First-principles data

amorphous InGaO_x (In/Ga = 1/5), Ga atom (bonded to 5 O; 3.93 Å from the defect) at an O vacancy holding one H (charge -1; as H on metal; the missing O was bonded to 4 Ga; nearest metals Ga at 1.4 Å, Ga at 1.8 Å, Ga at 2.3 Å, Ga at 2.5 Å and Ga at 3.3 Å) by DFT (r2SCAN) (remark: not checked against measurements; a learned potential made the glass; it may ionize in a larger cell; metals trap two of the electrons, and in HSE06 such forms are almost never as stable as charge +1; without the cell's charged background, about 0.2 eV higher per unit of positive charge; with the core hole its sign may differ) → initial-state chemical shift of the Ga 1s binding energy from its mean in the defect-free film -0.10 eV, initial-state gallium 1s core-electron binding energy minus that of the same atom without the defect -0.07 eV
amorphous InGaZnO4 (cooled at 3 K/ps), Ga atom (neighbours O at 1.83, 1.86, 1.88 and 1.91 Å; nearest metal Ga at 2.84 Å; 2.13 Å from the defect) at an O vacancy (charge +2; the missing O was bonded to 1 Ga and 2 Zn; nearest metals Zn at 2.1 Å, Ga at 2.1 Å, Zn at 2.9 Å, In at 2.9 Å and Ga at 3.1 Å) by DFT (r2SCAN) (remark: not checked against measurements; a learned potential made the glass; includes a lasting rearrangement of the glass; without the cell's charged background, about 0.2 eV higher per unit of positive charge; with the core hole its sign may differ) → initial-state chemical shift of the Ga 1s binding energy from its mean in the defect-free film 0.54 eV, initial-state gallium 1s core-electron binding energy minus that of the same atom without the defect 0.56 eV
amorphous Ga-Zn oxide (Ga:Zn = 2:1), Ga atom (bonded to 4 O; 3.73 Å from the defect) at an O vacancy holding one H (charge +1; as H on metal; the missing O was bonded to 2 Ga and 1 Zn; nearest metals Ga at 1.8 Å, Zn at 2.1 Å, Ga at 2.7 Å, Ga at 3.6 Å and Ga at 3.6 Å) by DFT (r2SCAN) (remark: not checked against measurements; a learned potential made the glass; without the cell's charged background, about 0.2 eV higher per unit of positive charge; with the core hole its sign may differ) → initial-state chemical shift of the Ga 1s binding energy from its mean in the defect-free film 0.47 eV, initial-state gallium 1s core-electron binding energy minus that of the same atom without the defect 0.16 eV
a-InGaZnO (In:Ga:Zn = 1:4:1), Ga atom (bonded to 5 O; 3.32 Å from the defect) at an O vacancy holding one H (charge -1; as H on metal; the missing O was bonded to 1 In and 2 Ga; nearest metals In at 1.7 Å, Ga at 1.9 Å, Ga at 1.9 Å, Ga at 3.2 Å and Ga at 3.6 Å) by DFT (r2SCAN) (remark: not checked against measurements; a learned potential made the glass; metals trap two of the electrons, and in HSE06 such forms are almost never as stable as charge +1; without the cell's charged background, about 0.2 eV higher per unit of positive charge; with the core hole its sign may differ) → initial-state chemical shift of the Ga 1s binding energy from its mean in the defect-free film 0.48 eV, initial-state gallium 1s core-electron binding energy minus that of the same atom without the defect -0.13 eV
amorphous In-Ga oxide (In:Ga = 2:1), Ga atom (bonded to 4 O; 3.68 Å from the defect) at interstitial H (charge +1; as a hydroxyl; nearest metals In at 2.5 Å, In at 2.7 Å, Ga at 2.7 Å, In at 2.7 Å and In at 2.9 Å) by DFT (r2SCAN) (remark: not checked against measurements; a learned potential made the glass; without the cell's charged background, about 0.2 eV higher per unit of positive charge; with the core hole its sign may differ) → initial-state chemical shift of the Ga 1s binding energy from its mean in the defect-free film 0.17 eV, initial-state gallium 1s core-electron binding energy minus that of the same atom without the defect 0.07 eV
amorphous InGaO_x (In/Ga = 1/2), Ga atom (bonded to 4 O; 2.83 Å from the defect) at interstitial H (charge +1; as a hydroxyl; nearest metals Ga at 2.2 Å, Ga at 2.4 Å, Ga at 2.7 Å, Ga at 2.7 Å and Ga at 2.8 Å) by DFT (r2SCAN) (remark: not checked against measurements; a learned potential made the glass; includes a lasting rearrangement of the glass; without the cell's charged background, about 0.2 eV higher per unit of positive charge; with the core hole its sign may differ) → initial-state chemical shift of the Ga 1s binding energy from its mean in the defect-free film 0.07 eV, initial-state gallium 1s core-electron binding energy minus that of the same atom without the defect -0.06 eV
amorphous Ga-Zn oxide (Ga:Zn = 1:2), Ga atom (neighbours O at 1.83, 1.87, 1.89 and 1.93 Å; nearest metal Zn at 2.76 Å), defect-free, quenched sample 7 by DFT (r2SCAN) (remark: not checked against measurements; a learned potential made the glass) → initial-state chemical shift of the Ga 1s binding energy from its mean in the defect-free film 0.45 eV
amorphous Ga₂O₃ (a-Ga₂O₃), Ga atom (bonded to 4 O; 3.44 Å from the defect) at an O vacancy holding one H (charge -1; as H on metal; the missing O was bonded to 3 Ga; nearest metals Ga at 1.5 Å, Ga at 1.8 Å, Ga at 2.2 Å, Ga at 3.3 Å and Ga at 3.4 Å) by DFT (r2SCAN) (remark: not checked against measurements; a learned potential made the glass; metals trap two of the electrons; without the cell's charged background, about 0.2 eV higher per unit of positive charge; with the core hole its sign may differ) → initial-state chemical shift of the Ga 1s binding energy from its mean in the defect-free film -0.12 eV, initial-state gallium 1s core-electron binding energy minus that of the same atom without the defect -0.14 eV
amorphous GaZnO_x (Ga/Zn = 5/1), Ga atom (bonded to 5 O; 3.96 Å from the defect) at an O vacancy with one H 2.2 Å away (charge -1; as H on metal; the missing O was bonded to 2 Ga and 1 Zn; the metals nearest to the vacant site are Ga at 1.6 Å, Ga at 1.7 Å, Zn at 2.4 Å, Ga at 3.0 Å and Ga at 3.1 Å) by DFT (r2SCAN) (remark: not checked against measurements; a learned potential made the glass; metals trap two of the electrons; without the cell's charged background, about 0.2 eV higher per unit of positive charge; with the core hole its sign may differ) → initial-state chemical shift of the Ga 1s binding energy from its mean in the defect-free film -0.22 eV, initial-state gallium 1s core-electron binding energy minus that of the same atom without the defect -0.06 eV
amorphous Ga-Zn oxide (Ga:Zn = 1:1), Ga atom (bonded to 4 O; 3.14 Å from the defect) at an O vacancy holding two H (charge 0; as two H on metals; the missing O was bonded to 2 Ga and 1 Zn; nearest metals Ga at 1.8 Å, Zn at 2.0 Å, Zn at 3.0 Å, Zn at 3.1 Å and Ga at 3.2 Å) by DFT (r2SCAN) (remark: not checked against measurements; a learned potential made the glass; includes a lasting rearrangement of the glass; with the core hole its sign may differ) → initial-state chemical shift of the Ga 1s binding energy from its mean in the defect-free film -0.03 eV, initial-state gallium 1s core-electron binding energy minus that of the same atom without the defect -0.02 eV
a-InGaZnO (In:Ga:Zn = 2:3:1), Ga atom (with a share of the trapped electrons; neighbours O at 1.89, 1.91 and 2.04 Å; nearest metal Zn at 2.62 Å; 1.51 Å from the defect) at an O vacancy (charge 0; the missing O was bonded to 2 Ga and 1 Zn; nearest metals Ga at 1.5 Å, Zn at 1.8 Å, In at 2.5 Å, Ga at 3.0 Å and Zn at 3.2 Å) by DFT (r2SCAN) (remark: not checked against measurements; a learned potential made the glass; with the core hole its sign may differ) → initial-state chemical shift of the Ga 1s binding energy from its mean in the defect-free film -0.14 eV, initial-state gallium 1s core-electron binding energy minus that of the same atom without the defect -0.27 eV
a-InGaZnO (In:Ga:Zn = 1:2:1), Ga atom (bonded to 4 O; 3.21 Å from the defect) at an O vacancy holding one H (charge -1; as H on metal; the missing O was bonded to 1 In, 1 Ga and 1 Zn; nearest metals Ga at 1.6 Å, Zn at 1.7 Å, In at 2.5 Å, Zn at 3.2 Å and Ga at 3.2 Å) by DFT (r2SCAN) (remark: not checked against measurements; a learned potential made the glass; metals trap two of the electrons, and in HSE06 such forms are almost never as stable as charge +1; without the cell's charged background, about 0.2 eV higher per unit of positive charge; with the core hole its sign may differ) → initial-state chemical shift of the Ga 1s binding energy from its mean in the defect-free film 0.22 eV, initial-state gallium 1s core-electron binding energy minus that of the same atom without the defect -0.20 eV